Simulation summary

Calculations on Zn4CdMgS6 (R3m) (biaxial ε∥ = -1%, (11-20) plane) with DFT-LDA yield a hole effective mass (harmonic mean over directions) of 0.553 m₀, an elastic strain energy of 1.698 meV atom⁻¹ and an average in-plane normal stress (+ tensile, − compressive) of -1.230 GPa.
Calculations on AlGa2Sb3 (P3m1) with r2SCAN+D3(BJ) yield a hole effective mass (harmonic mean over directions) of 0.110 m₀.
With DFT (PBEsol), we obtain for SnZnNa2O4 (P1) (remark: doubtful) a hole effective mass (harmonic mean over directions) of 1.775 m₀.
With BLYP, we obtain for a sheet of MoS2 a hole effective mass (harmonic mean over directions) of 2.346 m₀.
Calculations on MoSSe (P-6m2) (-0.5% uniaxial deformation along [11-20]) with optB88-vdW yield a hole effective mass (harmonic mean over directions) of 0.788 m₀.
Calculations on a 2D slab of CdSnSe2 (+3% uniaxial strain along the shortest lattice vector, other dimensions fixed) with DFT (PBE) yield a hole effective mass (harmonic mean over directions) of 0.689 m₀, an elastic strain energy of 3.362 meV atom⁻¹ and a σ2D (uniaxial, tensile positive) of 0.673 N/m.
Calculations on BAl2N3 (Immm) with DFT (PBE) yield a hole effective mass (harmonic mean over directions) of 0.587 m₀.
Calculations on α-cristobalite-like CO2 (P41212) with DFT (PBE) yield a hole effective mass (harmonic mean over directions) of 1.465 m₀, a G_VRH of 133.1 GPa, a Young's modulus (Voigt–Reuss–Hill average) of 295.1 GPa, a C11 of 325.1 GPa, a C12 of 22.79 GPa and a C13 of 58.95 GPa. Experimentally, CO2 (solid, Pa-3) has a Young's modulus of 13.12 GPa (80 K).